First-principles data

rutile TiO2 with 2 Ti replaced by La and 2 interstitial lithium in a supercell of 8 formula units, stress-free P1 structure, lowest-energy arrangement identified by r²SCAN+rVV10 (remark: not checked against measurements; the rutile cell is partly reconstructed; another form of the cell is lower in this method) → mean Ti–X distance (X = bonded atom) 1.883 Å, minimum bond length around Ti 1.719 Å, effective coordination number (ECoN) of Ti 4.6, largest titanium shift from the ideal position 0.78 Å, mean La–X distance (X = bonded atom) 2.485 Å, minimum bond length around La 2.328 Å
Sr-site co-doped Ruddlesden-Popper Sr5Ti4O13 (2 La + 2 Na per 2-formula-unit cell), stress-free P1 structure, lowest-energy arrangement identified by r²SCAN+rVV10 (remark: not checked against measurements; its symmetry isn't settled) → mean Ti–X distance (X = bonded atom) 1.938 Å, minimum bond length around Ti 1.766 Å, effective coordination number (ECoN) of Ti 5.7, largest titanium shift from the ideal position 0.25 Å, largest oxygen shift from the ideal position 0.38 Å